Calculations on an N atom (bonded to H and 2 C, and to Si of the surface; donating an H bond to N) of intact adsorbed HNMe2 on bare β-Si3N4(0001) (coverage 0.67 per nm²) with r2SCAN+rVV10 (remark: the surface is metastable, as it has a lower form) yield a bond length d(N-H) of 1.05 Å, a bond length d(N-C) of 1.49 Å, an adsorbate–substrate bond distance d(N–Si) of 1.88 Å, a H···N hydrogen-bond length (as donor) of 1.75 Å and a height h above the top non-H atom of the adsorbate-free slab of 1.3 Å.
With r2SCAN+rVV10, we obtain for a surface N atom (bonded to H and 2 Hf, and to Mo of the adsorbate; level with the adsorbate-free surface's top heavy atom) beside the adsorbed product of the step N-H* + MoO2Cl2 → N-MoO2Cl* + HCl on aminated monoclinic HfO2(001), with 3.8 bridging NH2 and 3.8 bridging OH per nm² (coverage 0.95 per nm²) (remark: the surface is metastable, as it has a lower form; the product may have lower forms) a bond length d(N-H) of 1.02 Å, a d_min(N–Hf) of 2.16 Å, a d_max(N–Hf) of 2.31 Å and a r(N_surf–Mo_ads) of 2.06 Å.
Calculations on an N atom (in C4H14HfN3; bonded to 2 H and Hf; accepting an H bond from O) of the adsorbed product of the step O-Hf(C5H5)(NMe2)2* + NH3 → O-Hf(NH2)(NMe2)2* + CpH (earlier: HfCp(NMe2)3 binds at O-H and loses NMe2 as HNMe2) on low-cristobalite SiO2 (101) facet terminated by single silanols at 4.9/nm² (θ = 0.61 nm⁻²) with r2SCAN+rVV10 (remark: the product may have lower forms) yield a bond length d(N-H) of 1.01 Å, a bond length d(N-Hf) of 2.10 Å, a H-bond distance as acceptor, measured to the H on the donor O of 1.71 Å and a height h above the top non-H atom of the adsorbate-free slab of 1.5 Å.
With r2SCAN+rVV10, we obtain for a surface N atom (bonded to H and 3 Ta, and to Hf of the adsorbate; 0.1 Å above the adsorbate-free surface's top heavy atom; one of 2 alike) beside the adsorbed product of the step N-H* + HfCl4 → N-HfCl3* + HCl on θ-TaN(0001), with a full layer of NH in the places of the next N (θ = 1.12 nm⁻²) (remark: an idealized termination; the product may have lower forms) a bond length d(N-H) of 1.02 Å, a d_min(N–Ta) of 2.13 Å, a d_max(N–Ta) of 2.19 Å and a r(N_surf–Hf_ads) of 2.30 Å.
With r2SCAN+rVV10, we obtain for a surface N atom (bonded to H and Al, and to Al of the adsorbate; accepting an H bond from N; 0.2 Å below the adsorbate-free surface's top heavy atom) beside the adsorbed product of the step N-H* + N-AlMe2* → (N)2AlMe* + CH4 (earlier: AlMe3 monomer binds at N-H and loses Me as CH4) on AlN(10-10) with one NH2 adsorbed at each top-layer Al site and one H at each top-layer N site (θ = 1.08 nm⁻²) (remark: the product may have lower forms) a bond length d(N-H) of 1.02 Å, a bond length d(N-Al) of 1.85 Å, a r(N_surf–Al_ads) of 1.91 Å and a H-bond distance as acceptor, measured to the H on the donor N of 1.93 Å.
With r2SCAN+rVV10, we obtain for a surface N atom (bonded to H and 3 Ga; donating an H bond to F; 1.6 Å below the surface's top heavy atom; one of 6 alike) of GaN(10-10), with one F on each top Ga and one H on each top N a bond length d(N-H) of 1.03 Å, a bond length d(N-Ga) of 1.94 Å and a H···F hydrogen-bond length (as donor) of 2.19 Å.
Calculations on an N atom (bonded to 2 H and N, and to Si of the surface) of intact adsorbed N2H4 on Si(100)-(2×1):F with F–Si–Si–F dimers (θ = 0.85 nm⁻²) with r2SCAN+rVV10 yield a bond length d(N-H) of 1.02 Å, an interatomic distance between bonded N atoms of 1.44 Å, an adsorbate–substrate bond distance d(N–Si) of 2.09 Å and a height h above the top non-H atom of the adsorbate-free slab of -0.6 Å.
Calculations on an N atom (bonded to 2 H and N, and to Ir of the surface) of intact adsorbed N2H4 on Ir(111) with one fcc-bound O atom per four top-layer Ir atoms (2×2 periodicity) (θ = 0.98 nm⁻²) with r2SCAN+rVV10 yield a bond length d(N-H) of 1.02 Å, an interatomic distance between bonded N atoms of 1.44 Å, an adsorbate–substrate bond distance d(N–Ir) of 2.13 Å and a height h above the top non-H atom of the adsorbate-free slab of 1.0 Å.
Calculations on an N atom (bonded to 3 H, and to Ru of the surface) of intact adsorbed NH3 on Ru(0001) (clean surface) (θ = 0.99 nm⁻²) with r2SCAN+rVV10 yield a bond length d(N-H) of 1.02 Å, an adsorbate–substrate bond distance d(N–Ru) of 2.20 Å and a height h above the top non-H atom of the adsorbate-free slab of 2.2 Å.
With r2SCAN+rVV10, we obtain for an N atom (bonded to 2 H and N, and to Si of the surface) of intact adsorbed N2H4 on clean CoSi2(111) with the surface stacking sequence Si/Co/Si (θ = 0.91 nm⁻²) a bond length d(N-H) of 1.02 Å, an interatomic distance between bonded N atoms of 1.46 Å, an adsorbate–substrate bond distance d(N–Si) of 1.93 Å and a height h above the top non-H atom of the adsorbate-free slab of 1.8 Å.
Calculations on an N atom (bonded to 2 H and C, and to Mg of the surface) of intact adsorbed aniline on bare MgO(100) surface (θ = 0.71 nm⁻²) with r2SCAN+rVV10 yield a bond length d(N-H) of 1.01 Å, a bond length d(N-C) of 1.40 Å, an adsorbate–substrate bond distance d(N–Mg) of 2.34 Å and a height h above the top non-H atom of the adsorbate-free slab of 2.4 Å.
With r2SCAN+rVV10, we obtain for an N atom (bonded to 3 H, and to Si of the surface) of intact adsorbed NH3 on bare NiSi(010), in the setting Pnma, whose b is the shortest axis (coverage 0.89 per nm²) (remark: the thin slab distorts; the surface is metastable, as it has a lower form) a bond length d(N-H) of 1.02 Å, an adsorbate–substrate bond distance d(N–Si) of 1.95 Å and a height h above the top non-H atom of the adsorbate-free slab of 1.8 Å.
Calculations on an N atom (bonded to H and 2 C, and to Ru of the surface) of intact adsorbed HNEt2 on bare RuAl(110) surface (θ = 1.00 nm⁻²) with r2SCAN+rVV10 yield a bond length d(N-H) of 1.02 Å, a bond length d(N-C) of 1.49 Å, an adsorbate–substrate bond distance d(N–Ru) of 2.31 Å and a height h above the top non-H atom of the adsorbate-free slab of 2.5 Å.
With r2SCAN+rVV10, we obtain for an N atom (in C6H16N, which has no bond to the surface; bonded to H and 3 C; donating an H bond to O) of reacted NEt3 (turned into C6H16N (with H from the slab, with no bond to the surface)) on O-terminated TiN(111) (1 ML of O on the sites of the next N layer, with H on one third of the O atoms) (θ = 1.08 nm⁻²) (remark: an idealized termination; other products may be lower) a bond length d(N-H) of 1.10 Å, a bond length d(N-C) of 1.50 Å, a H···O hydrogen-bond length (as donor) of 1.47 Å and a height h above the top non-H atom of the adsorbate-free slab of 2.5 Å.
With r2SCAN+rVV10, we obtain for an N atom (bonded to 2 H and N) of intact adsorbed N2H4 on clean C54-TiSi2(001) (θ = 0.64 nm⁻²) (remark: the thin slab distorts; the surface is metastable, as it has a lower form) a bond length d(N-H) of 1.02 Å, an interatomic distance between bonded N atoms of 1.47 Å and a height h above the top non-H atom of the adsorbate-free slab of 3.0 Å.